Calculated properties

Q: What does rev-vdW-DF2//r²SCAN+rVV10 give for the reaction MoCp2H2 → MoH2(C5H5)* + C5H5* (MoCp2H2 = bis(cyclopentadienyl)dihydridomolybdenum) at a full inhibitor layer of aniline (bound by aniline → C6H6N* + ½ H2; 4.5 per nm²) on clean TiN(100) (simulation cell cross-section 1.78 nm²) (remark: not checked against measurements; from a constrained structure, not a true saddle; its electronic state is in doubt; the inhibitors move aside, over an unknown barrier)?
A: The activation barrier (from the adsorbed state) is 4.68 eV.

Task: estimate the RPBE//rev-vdW-DF2 result for SiCl3F* → SiCl3* + F* on the Si-terminated tetragonal WSi2(112) surface (remark: a lower path, on which other bonds change too, may exist; only an estimate, as no saddle converged; the reactant is unbound in this method, so this means little).
Answer: activation barrier from the adsorbed reactant 1.14 eV